Computed values

LAK on r2SCAN geometries predicts that an O atom (bonded to 2 In and 2 Zn; 3.13 Å from the defect) at an O vacancy holding one H (charge +1; as H on metal; the missing O was bonded to 2 In, 1 Ga and 1 Zn; nearest metals Ga at 1.6 Å, Zn at 2.0 Å, In at 2.2 Å, In at 2.6 Å and Zn at 3.3 Å) in non-crystalline InGaZnO₄ formed by cooling at 3 kelvin per picosecond (remark: such values missed their lab check; a learned potential made the glass) has a nuclear quadrupole coupling constant C_Q of ¹⁷O of -1.44 MHz.